Simulation summary

According to PBEsol+DMFT, VGeP in I4mm has a maximum long-time d-shell magnetic moment in the paramagnetic phase of 0.157 μ_B, a largest instantaneous d-shell moment m_inst of 1.832 μ_B and a ratio of the quasiparticle effective mass to the band mass of 1.198.
According to DD-PBE0, HfMgN2 in R-3m, rhombohedral (-1.5% [0001] uniaxial strain, lateral dimensions fixed) has a calculated band gap of 2.07 eV.
At the MVS level, magnesium selenide in R3m, rhombohedral shows a calculated band gap of 4.03 eV. Measurements on MgSe (zincblende, F-43m) find a band gap of 4.0 eV.
According to PBEsol+SOC, RbVN2 in Fd-3m has an incompressibility of 111 GPa.
According to r2SCAN, W2YLaN6 in Amm2, orthorhombic has a V/N of 14.5 Å^3/atom.
At the PBEsol level, InV2N in P6_3/mmc, hexagonal shows an incompressibility of 172 GPa.
At the PET-MAD-S 1.6 (machine-learned potential) level, Zr3Mg in Cmcm, orthorhombic shows a formation enthalpy of 0.06 eV per atom.
At the r2SCAN level, tricopper silicide in Pm-3m, cubic (at the lattice parameters of Ni3Si) shows an electron-phonon coupling strength λ of 0.197 and an electron mean free path (EMFP) at room temperature of 23.94 nm.
According to GAM, ordered Al0.5Ga0.5PO4 in C2, monoclinic has a V/N of 15.1 Å^3/atom.
According to PET-OMat-S (machine-learned potential), Zn3Rh2PtZr3 in P-62m, hexagonal has a lowest zone-center optical phonon frequency (negative if imaginary) of 88.52 cm^-1.
According to PET-OMat-S (machine-learned potential), Sn3Co2Mn in Cmmm, orthorhombic has a shear modulus (VRH average) of 55.26 GPa, a modulus of elasticity (Hill average) of 139.1 GPa, a Hill-averaged Poisson ratio of 0.259, an aggregate compressional wave velocity V_P of 4.576 km s⁻¹, a polycrystalline shear wave velocity of 2.611 km s⁻¹ and an elastic Debye temperature θ_D of 329.3 K.
At the PBEsol level, PdRuAl2 in Fm-3m, cubic (at the lattice parameters of Hf2RuPd) (remark: without LO-TO splitting) shows a maximum zone-center phonon frequency (no LO-TO splitting) of 196 cm^-1.
At the r2SCAN level, ScGa2 in Cmcm shows a lowest zone-center optical phonon frequency (negative if imaginary) of 42.99 cm^-1.
According to r2SCAN-L, Ag3SF2 in C2/m, monoclinic has a density of electronic states g(E) within roughly 0.4 eV on either side of the Fermi level of 0.305 states/eV per atom.
According to vdW-DF2, Bi2Mn in Pnnm, orthorhombic (remark: not the ground state; doubtful: it relaxed to a cell whose proportions differ from the given one's by over 8%) has a density of electronic states g(E) within roughly 0.2 eV on either side of the Fermi level of 0.474 states/eV per atom, a spin polarization around the Fermi energy of 24.75 % and a largest single-site spin moment (m_max) of 3.463 μ_B.
At the PBEsol level, ordered In0.2Ga0.6Al0.2P in R3m, rhombohedral (remark: doubtful) shows a mean electronic dielectric constant ε_∞ of 10.34 and a long-wavelength index of refraction (isotropic average) of 3.215.